First-principles data

- Ti2VCN2 [P3m1]: r²SCAN density of states within about 0.2 eV of the Fermi level 0.440 states/eV per atom